Compound; Symmetry; Case; Functional; Result
orthorhombic CdMg2TeSe2; Cmc21; -; r2SCAN+rVV10; "ρ 4.29 g/cm³; energy relative to competing phases 56 meV per atom; atomization energy per atom 3.23 eV per atom"
rhombohedral Ni3MnSc2; R-3m; -; r²SCAN; ΔE_f -0.4 eV per atom
monoclinic ScBi15O24; Pm; -; r²SCAN; ΔE_f -1.4 eV per atom
orthorhombic Nb6Ta5Hf; Immm; -; r²SCAN; bulk modulus B 176 GPa
orthorhombic CaZrO3; Pnma; -; r2SCAN for the defects, against the other code's G0W0 band edges; "p-type doping limit above the G0W0 VBM 2.17 eV; E_CBM(G0W0) − E_F at the n-type doping limit 0.44 eV"
HfTi3N4; Pm-3m; interstitial Ne; r²SCAN; "relaxation volume of one Ne interstitial 16.9 Å³; total magnetic moment of the cell with one extra Ne atom relative to the pristine cell 0.00 Bohr magnetons"
orthorhombic TaTe5(041) surface; Cmcm; -; vdW-DF3-opt2; vacuum work function 4.5 eV
Mg2Ga2Te2S3; P-3m1; -; r2SCAN+rVV10; "ρ 4.17 g/cm³; energy relative to competing phases 23 meV per atom; atomization energy per atom 3.68 eV per atom"
orthorhombic NiZrSi; Pnma; -; r²SCAN; "specific surface energy of the easiest face in its most favourable termination 2.08 J/m^2; work function of the most stable termination of the lowest-energy surface 3.41 eV"
orthorhombic Al5Ru6Mn; Cmmm; -; r²SCAN; magnetization M 0.0 μB per atom
orthorhombic AlFeNb; Amm2; -; r²SCAN; "shear modulus 99 GPa; elastic modulus (E) 245 GPa"
rhombohedral Ga2HgTe2; R-3m; -; HSE; calculated E_g 0.7 eV